Calculated properties

According to GGA-PBEsol, ordered Ge₀.₅Si₀.₅O₂ [#20] (under biaxial strain of +2% in the (001) plane) has an a-axis lattice constant of 7.202 angstrom, a unit-cell edge length b of 7.210 angstrom, a c-axis lattice parameter of 6.988 angstrom, a ρ_calc of 3.015 g/cm^3, a mean distance to the closest neighbouring atom of 1.648 angstrom and a minimum distance from Ge to its nearest neighbors of 1.742 angstrom. According to GGA-PBE, wurtzite copper(I) iodide (uniaxially strained by -0.8% along [0001]) has an a-axis lattice constant of 4.297 angstrom, a c-axis lattice parameter of 7.002 angstrom, a ρ_calc of 5.649 g/cm^3, a mean distance to the closest neighbouring atom of 2.625 angstrom, a minimum distance from I to its nearest neighbors of 2.625 angstrom and a maximum first-shell I–neighbour separation r_max of 2.631 angstrom. When unstrained CuI (marshite, F-43m) is measured, the density is 5.71 g/cm³ (X-ray density from cell). When unstrained CuI (wurtzite, P63mc) is measured, a = 4.31 Å (298 K). At the GGA-PBE level, AuPd [#166] (uniaxially strained by -1.2% along [11̄00]) shows an a-axis lattice constant of 2.861 angstrom, a c-axis lattice parameter of 14.01 angstrom, a ρ_calc of 15.08 g/cm^3, a mean distance to the closest neighbouring atom of 2.861 angstrom, a minimum distance from Pd to its nearest neighbors of 2.861 angstrom and a maximum first-shell Pd–neighbour separation r_max of 2.902 angstrom. At the GGA-PBE level, Ge₂Sn [#156] (under biaxial strain of -1.5% in the (0001) plane) shows an a-axis lattice constant of 4.201 angstrom, a c-axis lattice parameter of 21.41 angstrom, a ρ_calc of 5.358 g/cm^3, a mean distance to the closest neighbouring atom of 2.584 angstrom, a minimum distance from Ge to its nearest neighbors of 2.522 angstrom and a maximum first-shell Ge–neighbour separation r_max of 2.700 angstrom. According to GGA-PBEsol, Ag₃CdSnZn₃ [#25] has an a-axis lattice constant of 3.098 angstrom, a unit-cell edge length b of 8.505 angstrom, a c-axis lattice parameter of 5.414 angstrom, a ρ_calc of 8.740 g/cm^3, a mean distance to the closest neighbouring atom of 2.726 angstrom and a minimum distance from Sn to its nearest neighbors of 3.016 angstrom. According to PBE+U, B₃CrMgO₇ [#67] has an a-axis lattice constant of 7.820 angstrom, a unit-cell edge length b of 11.88 angstrom and a c-axis lattice parameter of 4.492 angstrom. At the GGA-PBE level, ZrTi2N3 [I4/mmm] shows an a-axis lattice constant of 3.109 angstrom, a c-axis lattice parameter of 13.14 angstrom, a ρ_calc of 5.989 g/cm^3 and a mean distance to the closest neighbouring atom of 2.102 angstrom. At the GGA-PBE level, rutile hafnium oxide [#136] (under biaxial strain of -2% in the (001) plane) shows an a-axis lattice constant of 4.762 angstrom, a c-axis lattice parameter of 3.267 angstrom, a ρ_calc of 9.434 g/cm^3, a mean distance to the closest neighbouring atom of 2.062 angstrom, a minimum distance from O to its nearest neighbors of 2.062 angstrom and a maximum first-shell O–neighbour separation r_max of 2.092 angstrom. As measured, unstrained HfO2 (tetragonal, P42/nmc) has a density of 10010 kg/m³.